NiCu$_{3}$Sr$_{2}$As$_{4}$ [P-4m2], V$_\text{As}^{0}$ defect (site 2 of 3), 30 atoms/cell by rev-vdW-DF2 → density of states within about 0.4 eV of the Fermi level 0.482 states/eV per atom
Al$_{3}$CoRh$_{2}$ [P4/mmm], V$_\text{Al}^{0}$ defect (14-fold site), 24 atoms/cell by r2SCAN → density of states within about 0.4 eV of the Fermi level 0.258 states/eV per atom, net spin moment of the cell 0.087 μB, largest spin moment on one atom 0.055 μB, spin polarisation near the Fermi level 1.43 %
Pd$_{3}$YBa$_{2}$Sb$_{4}$ [C222], Li$_\text{Pd}$ defect (4-fold site), 1/9 substitution by PBEsol → density of states within about 0.4 eV of the Fermi level 0.322 states/eV per atom
Mo$_{8}$P$_{5}$ [Pm], Sb$_\text{P}$ defect (site 3 of 5), 1/10 substitution by HSE06 → density of states within about 0.4 eV of the Fermi level 0.447 states/eV per atom
L12 Pt$_{3}$V, Mg$_\text{Pt}$ defect, 1/24 substitution by PBEsol → density of states within about 0.4 eV of the Fermi level 0.963 states/eV per atom, spin polarisation near the Fermi level 71.81 %, net spin moment of the cell 11.47 μB, largest spin moment on one atom 1.521 μB
Cr3Si-type PtNb$_{3}$, Hf$_\text{Nb}$ defect, 1/24 substitution by PBEsol → density of states within about 0.4 eV of the Fermi level 1.057 states/eV per atom
Zn$_{11}$NiHf [P-1], C$_\text{i}^{0}$ defect, 26 atoms/cell by r2SCAN+rVV10 → density of states within about 0.4 eV of the Fermi level 0.260 states/eV per atom
MAX-phase AlTi$_{2}$N, Pt$_\text{Al}$ defect, doped with 12.5% platinum by PBEsol → density of states within about 0.4 eV of the Fermi level 0.448 states/eV per atom
Cd$_{8}$Sr$_{4}$Ca$_{3}$Ba [R3m] by PBEsol (remark: doubtful) → density of states within about 0.4 eV of the Fermi level 0.809 states/eV per atom
hexagonal MnCoGe [P63/mmc], Al substituting for Ge, 1 in 12 by HSE06 → density of states within about 0.4 eV of the Fermi level 0.281 states/eV per atom, spin polarisation near the Fermi level -26.79 %, net spin moment of the cell 56.57 μB, largest spin moment on one atom 3.912 μB
Y$_{4}$GeSnSe$_{2}$ [I-4m2] by r2SCAN → density of states within about 0.4 eV of the Fermi level 0.176 states/eV per atom
Sc$_{8}$P$_{3}$Te$_{3}$S [R-3m], P$_\text{i}^{0}$ defect, 30 atoms/cell by r2SCAN → density of states within about 0.4 eV of the Fermi level 0.455 states/eV per atom